DFT results

formula, symmetry, theory, valence spin splitting [meV], valence spin splitting coefficient α [eV Å], conduction spin splitting [meV], conduction spin splitting coefficient α [eV Å]
hexagonal LiZnSb, P63mc, r2SCAN with spin–orbit coupling, 39, 0.85, 7, 0.39